Calculated properties

compound	space group	system	method	remark	result
Cs5AuAs2	R-3m	(11-20) surface, 12.3 Å film	hybrid DFT (HSE06)	-	electron affinity (EA) 1.4 eV
orthorhombic Pd3Se2	No. 63	(100) surface plane, 7.1-Å-thick slab	DFT (PBEsol)	doubtful	near-Fermi-level density of states (DOS, window half-width ≈ 0.2 eV) 0.532 states/eV per atom
C40 CrSi2	No. 180	Cd on the Si site (Cd_Si), substituted fraction x = 1/18	DFT (PBEsol)	-	calculated energy gap between occupied and unoccupied states 0.000 eV
Sc2Pd2Ge3	Cmcm	(110) surface, 7.8 Å film	HSEsol	-	near-Fermi-level density of states (DOS, window half-width ≈ 0.2 eV) 0.430 states/eV per atom
InAlP2	Pmm2	neutral Cu interstitial, 24-atom cell, from the pure elements	DFT (r2SCAN)	doubtful: it includes the strain energy of another functional's geometry	ΔEf 2.0 eV
spinel Ni2GeO4	-	vanadium on the Ge site, substituted fraction x = 1/4	hybrid DFT (HSE06)	doubtful	calculated largest energy gap near the Fermi level 2.412 eV; calculated energy gap between occupied and unoccupied states 2.412 eV; total spin magnetic moment of the cell 15 μ_B; largest local spin magnetic moment μ_spin 1.703 μ_B
hexagonal Y3InO	No. 194	-	HLE17	-	near-Fermi-level density of states (DOS, window half-width ≈ 0.4 eV) 0.859 states/eV per atom
rhombohedral BaPtZnIn	No. 160	(11-20) surface plane, 9.0-Å-thick slab	hybrid DFT (HSE06)	-	vacuum work function 3.1 eV
tetragonal CaCo4In6	No. 121	(001) surface plane, 9.5-Å-thick slab	hybrid DFT (HSE06)	-	calculated VBM–CBM gap 0.0 eV
orthorhombic La5Ni2Sb	No. 69	Bi on the Sb site (Bi_Sb), substituted fraction x = 1/4	SOGGA	doubtful: it includes the strain energy of another functional's geometry	substitution energy 0.5 eV
CrPd4	I4/m	(001) surface, 7.7 Å film	HSEsol	not the ground state	net magnetization 0.7 μB per atom
Ba2CuGe2O7	P-421m	(100) surface, 8.5 Å film	SOGGA	-	E_vac − E_VBM 3.9 eV
Mn4FePtNi4	P4/m	(110) surface, 14.1 Å film	DFT (PBEsol)	-	mean NN distance 2.450 Å; vertical distance between the film's topmost and bottommost nuclei 13.36 Å; minimum nearest-neighbour distance 2.351 Å
orthorhombic V3Cr2W3	No. 69	-	DFT (PBEsol)	-	near-Fermi-level density of states (DOS, window half-width ≈ 0.4 eV) 0.750 states/eV per atom; energy of mixing ΔE_mix (reference states: V3W5 and V3Cr5, both in space group Im-3m) 53.08 meV/atom
Ti3Sn2N5	C2/m	(100) surface, 15.0 Å film	DFT (PBEsol)	-	mean NN distance 2.008 Å; vertical distance between the film's topmost and bottommost nuclei 16.37 Å; minimum nearest-neighbour distance 1.872 Å
tetragonal LaSn2Sb	No. 123	Cd on the Sb site (Cd_Sb), substituted fraction x = 1/8	r2SCAN+D3(BJ)	-	substitution energy 0.3 eV
ZrPd2Ag	P4/mmm	-	DFT (PBEsol)	-	second-order elastic constant C13 107.2 GPa; second-order elastic constant C33 273.4 GPa; second-order elastic constant C44 60.69 GPa; Poisson's ratio (Hill) 0.355
tetragonal MnAuAg	No. 107	(110) surface plane, 4.7-Å-thick slab	r2SCAN+rVV10	-	near-Fermi-level density of states (DOS, window half-width ≈ 0.2 eV) 0.490 states/eV per atom; DOS spin polarization near EF -32.21 %; largest local spin magnetic moment μ_spin 4.399 μ_B
TiSi	-	(010)-oriented film, thickness ≈ 8 Å, Nb substituted for the outermost Ti	r2SCAN+rVV10	-	near-Fermi-level density of states (DOS, window half-width ≈ 0.2 eV) 0.746 states/eV per atom
Sc3RhGaAl2Sn2	-	(010)-oriented film, thickness ≈ 12 Å, indexed as {10-10} in the underlying hexagonal cell	PBEsol+DMFT	-	calculated VBM–CBM gap 0.0 eV
triclinic CaMgP2TeSe5	No. 1	-	rev-vdW-DF2	-	ΔEf -0.7 eV/atom
rhombohedral Co2AgAl4	No. 166	neutral Ag vacancy (V_Ag), 28-atom simulation cell	DFT (PBEsol)	-	near-Fermi-level density of states (DOS, window half-width ≈ 0.4 eV) 0.609 states/eV per atom; DOS spin polarization near EF -20.10 %; total spin magnetic moment of the cell 4.499 μ_B; largest local spin magnetic moment μ_spin 0.617 μ_B
monoclinic HgZnSe2	No. 8	(010) surface plane, 4.1-Å-thick slab	DFT (PBEsol)	-	electron affinity (EA) 3.9 eV
monoclinic Ga3AlN3As	No. 6	neutral As self-interstitial (As_i), 32-atom simulation cell	DFT (PBEsol)	-	near-Fermi-level density of states (DOS, window half-width ≈ 0.4 eV) 0.104 states/eV per atom